Compound	Space group	Method	Result	experiment
cubic MgTiIr2	Fm-3m, No. 225	DFT-r2SCAN	electron effective mass m* 0.14 m₀	-
hexagonal CaMo13P9	P-6m2, No. 187	DFT-r2SCAN	mean atoms-in-molecules (AIM) basin volume for Ca 11.7 Å3; mean atoms-in-molecules (AIM) basin volume for Mo 14.2 Å3; mean atoms-in-molecules (AIM) basin volume for P 15.6 Å3	-
triclinic Na2Cu7O2(SeO3)4Cl4	P-1, No. 2	r2SCAN+U	first-neighbor distance r(Se–O) 1.68 Å; first-neighbor distance r(Cu–O) 1.91 Å; first-neighbor distance r(Na–O) 2.27 Å; first-neighbor distance r(Cu–Cl) 2.29 Å	-
triclinic C4H4BrCu3N6	P-1, No. 2	r2SCAN+rVV10	first-neighbor distance r(C–H) 1.08 Å; first-neighbor distance r(C–N) 1.32 Å; first-neighbor distance r(Cu–N) 1.86 Å; first-neighbor distance r(Cu–Br) 2.50 Å	-
HgNpGe2O8	C2/m	DFT-r2SCAN	m*_DOS (electrons) 13 m₀; electron effective density of states (Nc) at room temperature 1.2e+21 cm⁻³; energy offset of the next same-spin conduction band 0.05 eV; hole mass 3.8 m₀; hole DOS mass mdh 4.0 m₀; effective density of states in the valence band at room temperature 2e+20 cm⁻³	-
monoclinic K3La2CeO6	C2/m, No. 12	r2SCAN+U	electron effective mass m* 0.86 m₀	-
tetragonal Sc3Ni2Zn	P4/mmm, No. 123	DFT-r2SCAN	shear modulus 49.2 GPa; elastic modulus 127 GPa; ν 0.29; ρ 5.32 g/cm³; bulk modulus B 102 GPa; universal anisotropy factor AU 0.03	-
tetragonal Ca3ZrZn4	P4/mmm, No. 123	DFT-r2SCAN	unscreened free-electron (Drude) plasma energy 4.10 eV; minimum unscreened plasma energy over polarizations 2.31 eV; lowest bulk plasmon energy 12.43 eV; negative of the ratio of the real to the imaginary part of the permittivity at 633 nm 0.45; opaque-surface solar absorptance α_sol 39 %; visible light transmission (VLT) through a 10 nm film 38 %	-
monoclinic Hf4Ni2SbAs	Pm, No. 6	DFT-r2SCAN	D(EF) with spin-orbit interaction 0.65 per eV per atom	-
Ni6AlSi	P4/mmm	DFT-r2SCAN	density of states at the Fermi level 0.63 per eV per atom	-
cubic VMnRuRh	F-43m, No. 216	r2SCAN+SOC	Mn orbital moment for magnetization along the a axis 0.013 Bohr magnetons; Ru orbital moment for magnetization along the a axis -0.006 Bohr magnetons; Rh orbital moment for magnetization along the a axis 0.017 Bohr magnetons	-
orthorhombic Au6ZnSn2	Cmmm, No. 65	DFT-r2SCAN	Sn 5p orbital occupancy per atom 2.7; occupied Sn 5p band center relative to the Fermi level -3.86 eV	-
SrB4O7	Pmn21	DFT-r2SCAN	average QTAIM charge of Sr 1.69 e; average QTAIM charge of B 2.44 e; average QTAIM charge of O -1.63 e	-
rhombohedral diindium trisulfide	R-3, No. 148	DFT-HSE06	calculated direct band gap 1.56 eV; calculated Eg (with SOC) 1.41 eV	In2S3 (β, I41/amd): band gap 2.0 eV (direct); In2S3 (β, tetragonal, spinel type, I41/amd): smallest direct gap 2.03 eV
tetragonal Cs2CaCdP2	P-4m2, No. 115	r2SCAN+rVV10	E_f -0.79 eV per atom	-
monoclinic K2SrUSe4	P2/m, No. 10	DFT-HSE06	calculated direct band gap 2.62 eV	-